Calculations on CdPb₂Te₃ (P-3m1, No. 164) with r2SCAN yield an electron band mass of 0.18 m_e.
With PBEsol, we obtain for AlGe2TaO6 (Fm-3m) an electron band mass of 0.27 m_e.
With LAK, we obtain for SnSrTi₂O₆ (P4/mmm, No. 123) (remark: doubtful) an electron band mass of 0.70 m_e.
With LDA, we obtain for GeSn₂N₄ (P2₁/m, No. 11) an electron band mass of 0.15 m_e.
Calculations on HfSi5N8 (Pm) with PBEsol yield an electron band mass of 0.91 m_e.
Calculations on Ta₂NbVO₁₀ (Pm, No. 6) (+2% biaxial strain in the (100) plane) with PBE (remark: doubtful) yield an electron band mass of 2.91 m_e.
With LDA, we obtain for Tl2ClI (Amm2) (-4.5% uniaxial strain along [100]) an electron band mass of 0.27 m_e.
With GLLB-SC, we obtain for CdHgS₂ (Cm, No. 8) (-1% uniaxial strain along [100]) an electron band mass of 0.10 m_e.
Calculations on Sr₂ZrTiO₆ (Pmm2, No. 25) with r2SCAN yield an electron band mass of 1.90 m_e.
With WC, we obtain for a two-dimensional (2D) nanosheet of Bi₂S₃ an electron band mass of 0.15 m_e.
Calculations on YSi₂NbO₈ (I-4m2, No. 119) with PBE (remark: doubtful) yield an electron band mass of 2.32 m_e.
With PBE, we obtain for KInTe₂ (I4/mcm, No. 140) (+1.5% biaxial strain in the (110) plane) an electron band mass of 0.32 m_e.
With PBE+D3(BJ), we obtain for LiAlH4 (I41/a) an electron band mass of 0.51 m_e.
With PBE+D3(BJ), we obtain for Sn₃S₅Se (P3m1, No. 156) an electron band mass of 0.37 m_e.
With PBEsol, we obtain for a two-dimensional (2D) nanosheet of HfZrN₂Br₂ an electron band mass of 0.61 m_e.
Calculations on Mg₂ZnSTe₂ (P3m1, No. 156) with PBE yield an electron band mass of 0.16 m_e.
Calculations on Sr₃ZrSn₂O₉ (Cmmm, No. 65) (+2% biaxial strain in the (010) plane, other dimensions held) with PBEsol yield an electron band mass of 0.30 m_e.
With PBEsol, we obtain for BaCaTi2O6 (P4/mmm) (+1% uniaxial strain along [110], other dimensions held) an electron band mass of 0.56 m_e.
With r2SCAN, we obtain for Sc₄In₃N₇ (C2/m, No. 12) (+2% uniaxial strain along [010]) an electron band mass of 0.85 m_e.
Calculations on Al₄PAs₂Sb (Aem2, No. 39) with PBEsol (remark: doubtful) yield an electron band mass of 0.28 m_e.
Calculations on Y₂GaAlO₆ (Cm, No. 8) with PBE yield an electron band mass of 0.47 m_e.
Calculations on HfSiO₄ (P-3m1, No. 164) with r2SCAN yield an electron band mass of 0.80 m_e.
Calculations on Hf₂SnGeO₈ (Cmmm, No. 65) with r2SCAN yield an electron band mass of 0.37 m_e.
Calculations on KLi₆BiO₆ (R-3m, No. 166) (+1.5% uniaxial strain along [1-100]) with GLLB-SC yield an electron band mass of 0.66 m_e.
With revPBE, we obtain for PbCdS₂O₆ (Pm, No. 6) (+1.5% biaxial strain in the (001) plane) an electron band mass of 1.07 m_e.
Calculations on rhombohedral BiAlO3 (R3c) (-1.5% biaxial strain in the (0001) plane) with PBEsol yield an electron band mass of 0.38 m_e.
With SCAN, we obtain for WMo3S4Se4 (Pm) (+2% biaxial strain in the (001) plane) an electron band mass of 0.61 m_e.
Calculations on WMoS2Se2 (P3m1) (+1% biaxial strain in the (0001) plane, other dimensions held) with optB88-vdW (remark: doubtful: the k-points may have missed a band edge, or a crossing of bands) yield an electron band mass of 0.56 m_e.
Calculations on Ba₃HfTi₂O₉ (P4/mmm, No. 123) with PBEsol yield an electron band mass of 0.63 m_e.
With PBEsol, we obtain for In₂GaAl₃N₆ (P31m, No. 157) an electron band mass of 0.17 m_e.
Calculations on InAl₃O₆ (R32, No. 155) (R3 order with 38% unlike pairs) with PBEsol yield an electron band mass of 0.35 m_e.
Calculations on matlockite-type SrFBr (P4/nmm) (+3.6% shear strain between [001] and [110]) with LDA yield an electron band mass of 0.50 m_e.